formula	case	method	remark	result
amorphous In-Ga-Zn oxide (In:Ga:Zn = 5:1:6)	In atom (with a share of the trapped electrons; neighbours O at 2.14, 2.27, 2.34 and 2.42 Å; nearest metal Zn at 2.84 Å; 1.57 Å from the defect) at an O vacancy holding one H (charge -1; as H on metal; the missing O was bonded to 2 In and 2 Zn; nearest metals In at 1.6 Å, In at 1.9 Å, In at 2.5 Å, Zn at 2.5 Å and Zn at 2.8 Å)	r²SCAN ΔSCF	not checked against measurements; a learned potential made the glass; it may ionize in a larger cell; metals trap two of the electrons, and in HSE06 such forms are almost never as stable as charge +1; includes a lasting rearrangement of the glass; without the cell's charged background, about 0.2 eV higher per unit of positive charge	core-level In 3d binding-energy shift (relative to its element's mean in the defect-free film) -0.05 eV
amorphous multicomponent oxide with In, Ga and Zn cations in a mole ratio of 4:1:1	nearest metal to an H on metal at an O vacancy holding one H (charge +1)	LAK ΔSCF on r²SCAN geometries	not checked against measurements; a learned potential made the glass; without the cell's charged background, about 0.2 eV higher per unit of positive charge; some sites include a lasting rearrangement of the glass	core-level In 3d binding-energy shift (relative to its element's mean in the defect-free film, mean over 8 sites where that is In) 0.17 eV; core-level In 3d binding-energy shift (relative to its element's mean in the defect-free film, lowest of 8 sites where that is In) -0.09 eV; core-level In 3d binding-energy shift (relative to its element's mean in the defect-free film, highest of 8 sites where that is In) 0.54 eV; core-level In 3d binding-energy shift (relative to its element's mean in the defect-free film, mean over the 5 sites where it's bonded to 4 O and 1 H) 0.15 eV; core-level In 3d binding-energy shift (relative to its element's mean in the defect-free film, mean over the 3 sites where it's bonded to 5 O and 1 H) 0.20 eV
a-InGaZnO₄ at a low density of 5.53 g/cm³	In atom (with a share of the trapped electrons; neighbours O at 2.16, 2.23, 2.28 and 2.42 Å; nearest metal In at 2.86 Å; 3.99 Å from the defect) at interstitial H (charge -1; as a hydroxyl; nearest metals Zn at 2.5 Å, Zn at 2.5 Å, In at 2.6 Å, Ga at 2.7 Å and Ga at 2.9 Å)	HSE06 ΔSCF on r²SCAN geometries	not checked against measurements; a learned potential made the glass; metals trap two of the electrons, and in HSE06 such forms are almost never as stable as charge +1; without the cell's charged background, about 0.2 eV higher per unit of positive charge	core-level In 3d binding-energy shift (relative to its element's mean in the defect-free film) 0.08 eV
amorphous multicomponent oxide with In, Ga and Zn cations in a mole ratio of 2:1:3	metal with a share of the trapped electrons at interstitial H (charge -1; with two electrons trapped on metals)	r²SCAN ΔSCF	not checked against measurements; a learned potential made the glass; without the cell's charged background, about 0.2 eV higher per unit of positive charge; some sites may ionize in a larger cell; most sites include a lasting rearrangement of the glass; most sites are probably less stable than at charge +1	core-level In 3d binding-energy shift (relative to its element's mean in the defect-free film, mean over 6 sites where that is In) -0.26 eV; core-level In 3d binding-energy shift (relative to its element's mean in the defect-free film, lowest of 6 sites where that is In) -0.65 eV; core-level In 3d binding-energy shift (relative to its element's mean in the defect-free film, highest of 6 sites where that is In) 0.17 eV
InP	interstitial oxygen atom, charge 0, atom: In with 1 O at 2.09 Å and 3 P at 2.52 to 2.53 Å, 2.1 Å from the defect	r²SCAN ΔSCF	such values missed their lab check, which had only other elements; one k-point can split like atoms by about 0.3 eV	core-level In 3d binding-energy shift (relative to the perfect crystal) -0.03 eV; initial-state part of the In 3d shift (relative to the perfect crystal) -0.17 eV; final-state (screening) part of the In 3d shift (relative to the perfect crystal) 0.14 eV
indium gallium oxide (amorphous, 2 In per 1 Ga)	In atom (neighbours O at 2.06, 2.10, 2.12 and 2.15 Å; H at 1.88 Å; nearest metal Ga at 3.18 Å; 1.88 Å from the defect) at interstitial H (charge -1; as H on metal; nearest metals In at 1.9 Å, In at 1.9 Å, In at 2.8 Å, In at 3.0 Å and In at 3.3 Å)	HSE06 ΔSCF on r²SCAN geometries	not checked against measurements; a learned potential made the glass; usually not the lowest form at this charge; includes a lasting rearrangement of the glass; without the cell's charged background, about 0.2 eV higher per unit of positive charge	core-level In 3d binding-energy shift (relative to its element's mean in the defect-free film) -0.14 eV
model 2 of an amorphous SiO₂ film on amorphous InGaZnO₄	In atom (bonded to 5 O at 2.08 to 2.24 Å; 6.5 Å into the amorphous InGaZnO4 from the interface) in a stack	r²SCAN ΔSCF on HSE06 geometries	atoms' shifts narrowly missed their lab check; one small model of the interface	core-level In 3d binding-energy shift (relative to the mean line inside the amorphous InGaZnO4) -0.20 eV
amorphous multicomponent oxide with In, Ga and Zn cations in a mole ratio of 4:2:3	In atom (neighbours O at 2.19, 2.19, 2.20, 2.23 and 2.24 Å; H at 1.83 Å; nearest metal Ga at 2.95 Å; 1.83 Å from the defect) at an O vacancy holding one H (charge -1; as H on metal; the missing O was bonded to 3 In; nearest metals In at 1.4 Å, In at 2.1 Å, In at 2.3 Å, Zn at 2.9 Å and Zn at 3.3 Å)	LAK ΔSCF on r²SCAN geometries	not checked against measurements; a learned potential made the glass; it may ionize in a larger cell; metals trap two of the electrons, and in HSE06 such forms are almost never as stable as charge +1; without the cell's charged background, about 0.2 eV higher per unit of positive charge	core-level In 3d binding-energy shift (relative to its element's mean in the defect-free film) -0.29 eV